Computed values

HSE06-D3(BJ)//r²SCAN+rVV10 with a CCSD(T) cluster correction run on a-SiO2 with 4.1 F atoms/nm², etch step (*O)2SiF2 + H(g) → (*O)SiHF2 + *O• (H• breaking the Si-O back bond, from the Si side), at a site with one Si that starts bonded to F at 1.56, F at 1.58, O at 1.60 and O at 1.61 Å, whose 1.60 Å bond breaks, 1.45 nm² cell (remark: not checked against measurements; one patch of a glass that a learned potential made; one site of one small amorphous model; the surface is metastable, as it has a lower form) finished: binding energy of the reactant to the surface (negative if bound) = -0.04 eV
rev-vdW-DF2//r²SCAN+rVV10 run on Si(100)-(2×1), with one H on each dimer atom, etch step Br2(g) → Br (held as an anion, near the surface but with no covalent bond to it) + Br (on a further Si and a further Si), with the surface's Si-Si parted (the first reaction of Br2 near the Si-Si back bond of (*Si)2(*SiH)SiBr), 1.18 nm² cell (remark: not checked against measurements) finished: binding energy of the reactant to the surface (negative if bound) = -0.42 eV, energy of the product state with respect to the non-interacting reactants = -0.12 eV